amorphous-phase InGaZnO₄, O atom (of a hydroxyl; neighbours Ga at 1.96 Å (which has 4 O), Zn at 2.03 Å (4 O), In at 2.48 Å (5 O); H at 0.983 Å; 0.98 Å from the defect) at interstitial H (charge -1; as a hydroxyl; nearest metals Zn at 2.3 Å, Ga at 2.4 Å, Zn at 2.6 Å, Ga at 2.7 Å and Zn at 2.7 Å) by HSE06 ΔSCF on r²SCAN geometries (remark: a learned potential made the glass; the structure isn't a minimum in HSE06; it may ionize in a larger cell; metals trap two of the electrons, and in HSE06 such forms are almost never as stable as charge +1; includes a lasting rearrangement of the glass; without the cell's charged background, about 0.2 eV higher per unit of positive charge) -> O 1s BE shift vs. mean O BE of the defect-free film 1.59 eV
freestanding polar orthorhombic (Pmn2_1) HfO₂ (100) slab with 7 cation layers, Miller indices referred to a 3.4 × 5.1 × 3.8 Å cell, clean surface by LDA on r²SCAN+rVV10 geometries (remark: not checked against measurements) -> bulk energy difference ΔE, parent phase minus monoclinic (P21/c) phase 101.0 meV per cation
wurtzite GaN, F–P complex (Fᵢ–P_N), charge state +1 by r²SCAN (remark: such values missed their lab check) -> initial-state N 1s core-level binding-energy shift relative to the perfect crystal, averaged over 2 atoms 2.9 Å from the defect center 0.40 eV, initial-state N 1s core-level binding-energy shift relative to the perfect crystal, averaged over 2 atoms 3.0 Å from the defect center 0.18 eV, N 1s XPS binding energy shift from the pristine host (initial-state approximation, one atom 3.3 Å away from the defect center) 0.61 eV, initial-state N 1s core-level binding-energy shift relative to the perfect crystal, averaged over 2 atoms 3.5 Å from the defect center 0.20 eV, N 1s XPS binding energy shift from the pristine host (initial-state approximation, one atom 3.7 Å away from the defect center) 0.70 eV, N 1s XPS binding energy shift from the pristine host (initial-state approximation, one atom 4.9 Å away from the defect center) 0.62 eV
gas-phase dissociative electron attachment e⁻ + VCp → V⁻ + Cp by PBE0-D3(BJ)//ωB97X-D3(BJ) (remark: not checked against measurements) -> thermodynamic threshold (T = 0 K) 3.12 eV
Co on W's site beside a vacancy of Se in free-standing monolayer 2H-WSe2 by r²SCAN+rVV10 (remark: not checked against measurements) -> formation energy when neutral (from hcp Co, bcc W and solid Se) 4.56 eV
amorphous SiO2 with 4.1 OH per nm², (cyclopentadienyl)tris(dimethylamido)hafnium adsorbed on a full inhibitor layer of methanesulfonic acid (bound by MeSO3H + OH* → CH3SO3* + H2O; 3.4 per nm²), 1.45 nm² cell, gas at 10 Pa by transition-state theory on optB88-vdW//r²SCAN+rVV10 (remark: not checked against measurements; one patch of a glass that a learned potential made; the slab has a lower form; with estimated vibrations) -> log10(equilibrium coverage) of the molecularly adsorbed species at 250 °C, as a fraction of sites and with reactions neglected -6.6
Si-terminated ZrSi₂(021) with one Zr atom 1.1 Å below the surface replaced by Ru, axes c < a < b by rev-vdW-DF2 -> Ru height above the topmost atoms of the clean surface -1.52 Å, off-centre displacement of the ruthenium atom 0.51 Å, r(Ru–nearest Si) 2.41 Å, net charge on ruthenium (Bader partitioning) -0.65 e, largest host-lattice atomic displacement u_max 0.58 Å
amorphous Al₂O₃ with 7.2 OH groups/nm², Cl atom (in Cl2HSi; bonded to Si; one of 2 alike) of reacted SiHCl3 (split into Cl2H2OSi (with OH from the slab, with no bond to the surface) and Cl (on Al)), surface coverage 0.90 nm⁻² by HSE06 ΔSCF on r²SCAN+rVV10 geometries (remark: its lab check passed, but had no case like this; one small patch, and a learned potential made the glass; the surface is metastable, as it has a lower form; other products may be lower) -> chlorine 2p3/2 ionisation energy referred to the adsorbate-free surface's vacuum level after calibration against a single measured line 205.19 eV
Rh-site Cu at the [11̄0] symmetric tilt Σ3 (111) grain boundary in CsCl-type RhAl, Γ = 1/0.61 atoms/nm² by RPBE (remark: not checked against measurements; the fracture surfaces are metastable) -> Rice-Wang change in cleavage work per impurity atom (negative when embrittling), impurity at its minimum-energy site on either cleaved surface -1.07 eV
reaction Al(C2H5)3(g) → 1/4 Al4C3(s) + 3/2 C(s) + 15/4 CH4(g) by rev-vdW-DF2 (remark: this method missed its lab check, putting depositions too far uphill) -> electronic energy change of the reaction, ΔE -2.50 eV, Gibbs free energy change at 200 °C for gaseous reactants and products each at 1 bar -4.00 eV, Gibbs free energy change at 300 °C for gaseous reactants and products each at 1 bar -4.27 eV, Gibbs free energy change at 400 °C for gaseous reactants and products each at 1 bar -4.53 eV
the reaction SiI* + H* → HI* + Si* on Si-terminated tetragonal MoSi2(112) by rev-vdW-DF2 (remark: this method missed its lab check; the surface itself rearranges; only an estimate, as no saddle converged) -> activation barrier with respect to the separately adsorbed reactants 1.25 eV
a-In-Ga-Zn-O (In:Ga:Zn = 4:1:1) containing an O_i defect, site forming a peroxide in charge state 0, one O bonded to Zn (2.01 Å) and two In (2.21 and 2.65 Å), the other to two In (2.20 and 2.26 Å) by DD-PBE0 (remark: a learned potential made the glass; not checked against measurements, and a related check on crystals missed; a single hole may be bound too weakly; one site in one model; includes a lasting rearrangement of the glass) -> (0/-) acceptor level below the conduction band 0.12 eV, (-/2-) double acceptor level below the conduction band 1.11 eV, (0/-) acceptor level above the valence band 2.92 eV, (-/2-) double acceptor level above the valence band 1.93 eV
the reaction CH3CHCH* → CH3CCH* + H* on Al-terminated Al3Ta(110) by RPBE//rev-vdW-DF2 -> Ea from the adsorbed reactant 1.46 eV
S substituting for Si at the metastable form of the coincidence interface of C54 TiSi2(001) with N-terminated TiN(111), one solute atom per 1.38 nm², matched at 7:19 surface cells, rotated by 4.2°, TiN strained by -3.1% and -3.6%, with a the shortest axis and c the longest by RPBE (remark: not checked against measurements; an idealized interface, with no sites tried inside the TiN; the clean interface may be only metastable) -> lowest segregation energy, referenced to a substitutional site in bulk TiSi₂ (negative values favour segregation) -0.87 eV
otherwise H-covered Si(001)-2×1, band of the antisymmetric deformation of GeH3 bonded to Ge (4 modes per cell) at the reacting site after the step Ge2H6(g) → GeH3* + GeH3* (at neighbouring atoms of two dimers in one row (bare Ge and bare Ge)), 2.4 nm² cell by r²SCAN+rVV10 (remark: the product may have lower forms) -> harmonic vibrational frequency (intensity-weighted average) 873 cm-1, harmonic frequency of the deuterated isotopologue (D replacing H) 621 cm-1
Y₂Rh₃Sn₅ [Cmc2₁], structure optimized with r2SCAN, axes chosen so that b > c > a by LAK + Boltzmann transport with a constant mean free path (remark: the same calculation in r2SCAN missed its lab check; so anisotropic that a polycrystal's value can lie far from the mean) -> nH(295 K) from the magnitude of the mean Hall coefficient 1.12 ×10²² cm⁻³, μ_Hall/ℓ (T = 295 K, MFP ℓ in nm) 2.44 cm²/(V s)